Calculated properties

According to r2SCAN+rVV10, a surface N atom (bonded to 2 H, and to O of the adsorbate; donating an H bond to O; 0.7 Å above the adsorbate-free surface's top heavy atom) beside reacted O3 (split into O2 (on Si) and H2NO (with NH2 from the slab, with no bond to the surface)) on a-Si2N2O with 1.7 NH2/nm², 3.4 OH/nm² and 3.4 NH/nm² (adsorbed at a surface density of 0.85 × 10¹⁴ per cm²) (remark: one small patch, and a learned potential made the glass; the surface is metastable, as it has a lower form; other products may be lower) has a shortest bond length N-H of 1.02 Å, a longest bond length N-H of 1.03 Å, a bond length N-O (to the adsorbate) of 1.25 Å and a hydrogen-bond length from H to its acceptor (donated to O) of 1.94 Å.